Calculations on W2TlO6F in C2, no. 5 with r2SCAN+rVV10 yield a magnetic moment of 0.0 μB per atom.
With DFT-r2SCAN, we obtain for CuNi11B12 in Cm, no. 8 a magnetic moment of 0.0 μB per atom.
With r2SCAN+rVV10, we obtain for Bi16Te23 in R3m a magnetic moment of 0.0 μB per atom.
Calculations on Pt2Na6Te3 in P6/mmm, no. 191 with r2SCAN+rVV10 yield a magnetic moment of 0.0 μB per atom.
With DFT-HSE06, we obtain for MgCa4S5 in R-3m, no. 166 a magnetic moment of 0.0 μB per atom.
With DFT-r2SCAN, we obtain for AgTaW3S8 in P63/mmc a magnetic moment of 0.0 μB per atom.
Calculations on Ba3Ge2Si2Se in I4cm, no. 108 with DFT-r2SCAN yield a magnetic moment of 0.0 μB per atom.
With DFT-r2SCAN, we obtain for Al3AuCu2O6 in P-3m1, no. 164 a magnetic moment of 0.0 μB per atom.
With optB86b-vdW, we obtain for Hf3Te2 in I4/mmm, no. 139 a magnetic moment of 0.0 μB per atom.
With DFT-r2SCAN, we obtain for CoNi3N in Pm-3m a magnetic moment of 0.6 μB per atom.
With r2SCAN+rVV10, we obtain for Au2Na8Te5Br2Cl28 in P-1, no. 2 a magnetic moment of 0.0 μB per atom.
With DFT-PBEsol, we obtain for Mn3Li4Si2 in Pm, no. 6 (remark: the magnetic order is undecided) a magnetic moment of 0.0 μB per atom.